DFT results

rhombohedral Pt2PBr (space group R3m), two-dimensional crystal, 2L
functional: PBE+D3(BJ)
average nearest-neighbor distance ⟨d_NN⟩: 2.458 Å
z_max − z_min of the atomic positions: 10.05 Å
average interlayer spacing: 6.449 Å

trigonal CoCuSn2 (10-10) (space group P-3m1), 10.3-Å-thick slab
functional: PBEsol
average nearest-neighbor distance ⟨d_NN⟩: 2.519 Å
vertical distance between the film's topmost and bottommost nuclei: 8.876 Å
shortest nearest-neighbor distance: 2.496 Å

zinc-blende AlAs (space group F-43m), (110) surface, 14.2 Å film
functional: PBE
average nearest-neighbor distance ⟨d_NN⟩: 2.466 Å
vertical distance between the film's topmost and bottommost nuclei: 12.62 Å
shortest nearest-neighbor distance: 2.444 Å

tetragonal HfCoNiSi2 (100) (space group I-4m2), 7.4-Å-thick slab
functional: PBEsol
average nearest-neighbor distance ⟨d_NN⟩: 2.298 Å
vertical distance between the film's topmost and bottommost nuclei: 5.948 Å
shortest nearest-neighbor distance: 2.179 Å

rock salt potassium iodide (001), 10.5-Å-thick slab
functional: PBEsol
average nearest-neighbor distance ⟨d_NN⟩: 3.474 Å
vertical distance between the film's topmost and bottommost nuclei: 7.059 Å
shortest nearest-neighbor distance: 3.452 Å

rhombohedral PtCoSi4 (11-20) (space group R-3m), 5.8-Å-thick slab
functional: PBEsol
average nearest-neighbor distance ⟨d_NN⟩: 2.293 Å
vertical distance between the film's topmost and bottommost nuclei: 3.971 Å
shortest nearest-neighbor distance: 2.252 Å

rhombohedral antimony (11-20), 8.8-Å-thick slab
functional: PBE
average nearest-neighbor distance ⟨d_NN⟩: 2.896 Å
vertical distance between the film's topmost and bottommost nuclei: 6.357 Å
shortest nearest-neighbor distance: 2.876 Å

hexagonal AcN (actinium nitride) (space group P63mc), (10-10) face, 14.7-Å-thick slab
functional: r2SCAN
average nearest-neighbor distance ⟨d_NN⟩: 2.458 Å
vertical distance between the film's topmost and bottommost nuclei: 12.39 Å
shortest nearest-neighbor distance: 2.286 Å

rhombohedral PbSnSTe (11-20) (space group R3m), 4.4-Å-thick slab
functional: PBE
average nearest-neighbor distance ⟨d_NN⟩: 2.760 Å
vertical distance between the film's topmost and bottommost nuclei: 2.231 Å
shortest nearest-neighbor distance: 2.644 Å

tetragonal Cs2HgO2 (110) (space group I4/mmm), 6.4-Å-thick slab
functional: PBE
average nearest-neighbor distance ⟨d_NN⟩: 2.334 Å
vertical distance between the film's topmost and bottommost nuclei: 3.250 Å
shortest nearest-neighbor distance: 1.990 Å

Ti4CN3 (space group P4/mmm), (110) surface, 6.3 Å film
functional: PBEsol
average nearest-neighbor distance ⟨d_NN⟩: 2.050 Å
vertical distance between the film's topmost and bottommost nuclei: 4.409 Å
shortest nearest-neighbor distance: 1.974 Å

C54 titanium digermanide (100), 6.3-Å-thick slab
functional: PBE
average nearest-neighbor distance ⟨d_NN⟩: 2.567 Å
vertical distance between the film's topmost and bottommost nuclei: 5.169 Å
shortest nearest-neighbor distance: 2.531 Å

monoclinic HfTiSe2Te2 (space group Pm), two-dimensional crystal, 2L
functional: r2SCAN+D3(BJ)
average nearest-neighbor distance ⟨d_NN⟩: 2.655 Å
z_max − z_min of the atomic positions: 9.793 Å
average interlayer spacing: 6.485 Å

corundum-type vanadium sesquioxide (0001), 9.6-Å-thick slab
functional: PBE
average nearest-neighbor distance ⟨d_NN⟩: 1.900 Å
vertical distance between the film's topmost and bottommost nuclei: 8.354 Å
shortest nearest-neighbor distance: 1.787 Å

WMoSi4 (space group Cmmm), (010) surface, 3.9 Å film
functional: PBE
average nearest-neighbor distance ⟨d_NN⟩: 2.510 Å
vertical distance between the film's topmost and bottommost nuclei: 2.469 Å
shortest nearest-neighbor distance: 2.469 Å

NbWO4 (space group Cmmm), (100) surface, 14.0 Å film
functional: r2SCAN
average nearest-neighbor distance ⟨d_NN⟩: 1.964 Å
vertical distance between the film's topmost and bottommost nuclei: 13.68 Å
shortest nearest-neighbor distance: 1.814 Å

orthorhombic NbW (010) (space group Cmmm), 11.4-Å-thick slab
functional: PBE
average nearest-neighbor distance ⟨d_NN⟩: 2.753 Å
vertical distance between the film's topmost and bottommost nuclei: 9.160 Å
shortest nearest-neighbor distance: 2.685 Å

monoclinic ZrPtSb2Br2 (space group Pm), two-dimensional crystal, 2L
functional: rVV10
remark: doubtful: the cells may differ in a second way, such as a distortion that only some of them made, so their differences needn't come from the stated change
average nearest-neighbor distance ⟨d_NN⟩: 2.722 Å
z_max − z_min of the atomic positions: 12.68 Å
average interlayer spacing: 7.733 Å

trigonal PtAs2 (platinum diarsenide) (space group P-3m1), (11-20) face, 5.4-Å-thick slab
functional: PBE
average nearest-neighbor distance ⟨d_NN⟩: 2.450 Å
vertical distance between the film's topmost and bottommost nuclei: 3.438 Å
shortest nearest-neighbor distance: 2.447 Å

cubic Sc2PtZn (110) (space group Fm-3m), 6.9-Å-thick slab
functional: PBEsol
average nearest-neighbor distance ⟨d_NN⟩: 2.755 Å
vertical distance between the film's topmost and bottommost nuclei: 4.837 Å
shortest nearest-neighbor distance: 2.612 Å

rhombohedral Al5P4As (11-20) (space group R3m), 7.8-Å-thick slab
functional: LDA
average nearest-neighbor distance ⟨d_NN⟩: 2.333 Å
vertical distance between the film's topmost and bottommost nuclei: 6.551 Å
shortest nearest-neighbor distance: 2.312 Å

trigonal Al2GaNP2 (11-20) (space group P3m1), 5.5-Å-thick slab
functional: PBEsol
average nearest-neighbor distance ⟨d_NN⟩: 2.101 Å
vertical distance between the film's topmost and bottommost nuclei: 4.346 Å
shortest nearest-neighbor distance: 1.810 Å

monoclinic ScLuO3 (001) (space group C2/m), 17.6-Å-thick slab
functional: PBE
average nearest-neighbor distance ⟨d_NN⟩: 2.108 Å
vertical distance between the film's topmost and bottommost nuclei: 16.24 Å
shortest nearest-neighbor distance: 1.995 Å

hexagonal TiAl (titanium aluminide) (space group P-6m2), (11-20) face, 5.8-Å-thick slab
functional: PBE
average nearest-neighbor distance ⟨d_NN⟩: 2.714 Å
vertical distance between the film's topmost and bottommost nuclei: 4.192 Å
shortest nearest-neighbor distance: 2.678 Å